First-principles data

Calculations on the Si(0)-Si(+3)-O diffusion step of Al at the (110)-oriented Si/SiO2 interface (structural model A, entry no. 63, 2.42 Å Si-Si bond, 150° Si-O-Si angle) with PET-MAD (a learned potential) yield a formation energy relative to the atom in crystalline Si of 1.76 eV and a migration barrier of 2.01 eV.
Calculations on a Σ3(111) grain boundary in Cu with C in hole 2 and C in hole 3 and its roomy atom taken out and its tight atom taken out, in a 3-fold cell with PET-MAD (a learned potential) yield a segregation energy per defect of -0.712 eV, a boundary energy of -0.439 J/m² and an excess volume of 1.30 Å.
Calculations on atomic oxygen on the Fe monolayer supported on Rh(111) at a strain of -3% with r2SCAN (our DFT code) yield a O adsorption energy at 1/4 ML of -3.81 eV, a O adsorption energy from 1/4 to 1/2 ML of -2.67 eV, a O adsorption energy from 1/2 to 1 ML of -1.53 eV and a change in work function at 1/4 ML of 0.33 eV.
With a tunnelling model on r2SCAN (VASP, relaxed), we obtain for Ga for Ge in the film (site 24, with 7 Ti as neighbours) at a contact of amorphous Ti0.50(Si,Ge)0.50 on Si0.5Ge0.5, wide sample 6 a log10 of the contact resistivity in Ω cm² of -9.16.
With kinetic Monte Carlo on BEEF-vdW (Quantum ESPRESSO), we obtain for oxygen on a monolayer of Ru on Pt(111), after 30 L of O2 at 400 K an oxygen coverage of 0.71 ML.
With PET-MAD (a learned potential), we obtain for chemisorbed oxygen on Ir/Nb(110) capped with one monolayer of Nb (-2.5% strain) a O adsorption energy at 1/4 ML of -6.48 eV, a O adsorption energy from 1/4 to 1/2 ML of -5.63 eV, a O adsorption energy from 1/2 to 1 ML of -4.93 eV and a upright O vibration at 1/4 ML of 506 cm⁻¹.
With r2SCAN (our DFT code, on a learned potential's structure, transmission mesh ang: 180), we obtain for W Σ5(310) GB (×2 cell) + C_i (site 1) + H_i (site 2) a specific resistance of 1.586 fΩ m².
With r2SCAN (our DFT code, on a learned potential's structure, coarse mesh), we obtain for the rhodium Σ5(310) boundary with an interstitial boron impurity at site #1 a segregation energy per defect of -1.09 eV and a boundary energy of 0.709 J/m².
Calculations on adsorbed oxygen on a single-layer Al skin on Os(0001) with PET-MAD (a learned potential) yield a O adsorption energy at 1/4 ML of -5.33 eV, a O adsorption energy from 1/4 to 1/2 ML of -5.41 eV, a O adsorption energy from 1/2 to 1 ML of -6.16 eV and a upright O vibration at 1/4 ML of 484 cm⁻¹.
With r2SCAN meta-GGA, we obtain for the Ge-site B impurity in an a-Ti0.50(Si,Ge)0.50 film contacting Si0.5Ge0.5 (site 1 of sample 13, coordination shell of 5 Ti and 1 Ge) a volume added by the dopant of 0.877 Å³, an energy left once the dopant is taken out of 6e-05 eV and a volume change left once the dopant is taken out, in size of 0.045 Å³.
With r2SCAN (VASP, relaxed), we obtain for As in a void of the film (site 3, with 1 Ti and 6 Si as neighbours) at a contact of amorphous Ti0.50Si0.50 on Si, wide sample 2 a segregation energy from the bulk of -0.939 eV, a shift of the electron barrier of -0.00778 eV and a volume added by the dopant of 20.8 Å³.
Calculations on tin incorporated in the film on the silicon site surrounded by 4 titanium and 2 silicon atoms (site 4) in sample 19 of silicon contacted with amorphous Ti0.50Si0.50 with r2SCAN (VASP, relaxed, spin orbit: False) yield a segregation energy from the bulk of 0.319 eV, a shift of the electron barrier of 0.116 eV and a volume added by the dopant of 13.0 Å³.
With the mean of r2SCAN and BEEF-vdW, we obtain for the O-covered Re–Rh–Re(0001) surface a O adsorption energy at 1/4 ML of -3.60 eV, a O adsorption energy from 1/4 to 1/2 ML of -3.36 eV, a O adsorption energy from 1/2 to 1 ML of -3.07 eV, a upright O vibration at 1/4 ML of 519 cm⁻¹ and an energy of swapping the top two layers under oxygen of 0.28 eV/atom.
Calculations on the insertion of Al(CH3) into ClH2Si-Br with CCSD(T) at the basis limit yield a binding energy of the complex of 10.34 kJ/mol, an insertion barrier of 17.13 kJ/mol and a reaction energy of -186.62 kJ/mol.
With a tunnelling model on r2SCAN (our DFT code, unrelaxed), we obtain for S for Si in plane 1 (site 1, with 2 Ti and 3 Si as neighbours) at a contact of amorphous Ti0.33Si0.67 on Si, sample 1 a log10 of the contact resistivity in Ω cm² of -9.32.
With HSE06 + spin-orbit coupling, we obtain for substitutional Se on Si site 6, coordinated by 7 Ti and 2 Si, on the film side of the interface between Si and amorphous Ti0.50Si0.50 (wide sample 3) a segregation energy from the bulk of -1.27 eV and a shift of the electron barrier of 0.0476 eV.
With HSE06 (our DFT code), we obtain for adsorbed oxygen on a single-layer Tc skin on Ir(111) a O adsorption energy at 1/4 ML of -3.63 eV, a O adsorption energy from 1/4 to 1/2 ML of -3.35 eV, a O adsorption energy from 1/2 to 1 ML of -2.90 eV and a change in work function at 1/4 ML of 0.24 eV.
Calculations on the Ru (11-23) grain boundary (structure 2) with LDA (CP2K, unrelaxed, minimal basis) yield a specific resistance of 0.4598 fΩ m².
Calculations on a (10-11) grain boundary in Ru with C in hole 1 and C in hole 2 with r2SCAN (our DFT code, relaxing) yield a segregation energy per defect of -0.431 eV, a boundary energy of -0.456 J/m², an excess volume of 0.989 Å and a specific resistance of 1.465 fΩ m².
Calculations on the C(OH)(CH3) + H3C–GeH3 insertion reaction with r2SCAN (PySCF) yield an insertion barrier of 51.39 kJ/mol, a reaction energy of -234.52 kJ/mol and a singlet-triplet gap of the attacker of 83.94 kJ/mol.
With r2SCAN (VASP, relaxed, cutoff ev: 600, force limit: 0.02), we obtain for the nitrogen jump along Si(IV)-O-Si(IV) in amorphous SiO2 model A (across bridge 1, Si-O-Si bond angle of 119°) an energy change in the hop of 0.0506 eV and a migration barrier of 0.838 eV.
Calculations on As_Si at the a-Co0.50Si0.50/Si contact (plane 3, site 1, 4 Si neighbours, sample 2) with r2SCAN (VASP, relaxed, k points: 6) yield a segregation energy from the bulk of -0.809 eV, a shift of the electron barrier of -0.572 eV and a volume added by the dopant of 1.97 Å³.
With PET-MAD (a learned potential), we obtain for Bi hopping along Si⁰-Si³⁺-O at a Si(001)/SiO2 interface, model A (entry 1: Si-Si 2.39 Å, Si-O-Si 118°) an energy change in the hop of 0.240 eV and a migration barrier of 0.339 eV.
Calculations on an oxygen adlayer on an Ir(111) slab strained by -4.5% with the mean of r2SCAN and BEEF-vdW yield a O adsorption energy at 1/4 ML of -1.35 eV, a O adsorption energy from 1/4 to 1/2 ML of -0.991 eV, a change in work function at 1/4 ML of 0.38 eV, a upright O vibration at 1/4 ML of 528 cm⁻¹ and an energy of swapping the top two layers under oxygen of 0.00 eV/atom.
With PET-MAD (a learned potential), we obtain for a Σ17(223) iridium grain boundary with hydrogen in interstice 2, carbon in interstice 3, nitrogen replacing the large-volume host atom and phosphorus replacing the small-volume one a segregation energy per defect of -0.697 eV, a boundary energy of -0.277 J/m² and an excess volume of 1.19 Å.
Calculations on O adsorbed on monolayer Rh on Ru(0001) after exposure to 30 L of O2 at 200 K with kinetic Monte Carlo on PET-MAD (a learned potential) yield an oxygen coverage of 0.71 ML.
Calculations on an oxygen adlayer on an Ag(111) slab strained by +5% with BEEF-vdW (VASP, free layers: 2, k points: 12, layers: 4) yield a O adsorption energy at 1/4 ML of -0.515 eV and a change in work function at 1/4 ML of 1.1 eV.
Calculations on carbon diffusion via O–Si⁴⁺–O around site 32 in SiO2/Si(110) interface model D (∠Si–O–Si = 158° and 128°) with PET-MAD (a learned potential) yield an energy change in the hop of 0.0242 eV and a migration barrier of 1.98 eV.
Calculations on a Σ13(134) grain boundary in Cu with S in hole 1 and C in hole 2 and O for its roomy atom with r2SCAN (our DFT code, relaxing) yield a segregation energy per defect of -0.937 eV, a boundary energy of -0.436 J/m² and an excess volume of 1.28 Å.
Calculations on O/Pt(111) after exposure to 100 L of O2 at 300 K with the mean of r2SCAN and BEEF-vdW (remark: a saddle wasn't confirmed) yield an adsorption energy of the last O atoms of -1.08 eV and a mean O adsorption energy of -1.08 eV.
With HSE06 (our DFT code, free layers: 2, layers: 6), we obtain for an oxygen adlayer on a Zr(0001) slab strained by +4% a O adsorption energy at 1/4 ML of -6.42 eV and a change in work function at 1/4 ML of -0.34 eV.
With HSE06 + spin-orbit coupling, we obtain for a substitutional antimony dopant at the a-Ti0.50(Si,Ge)0.50-on-Si0.5Ge0.5 contact (wide sample 2, atomic layer 5, Si site 1, neighbouring atoms: 1 Ge and 3 Si) a segregation energy from the bulk of -0.694 eV and a shift of the electron barrier of -0.510 eV.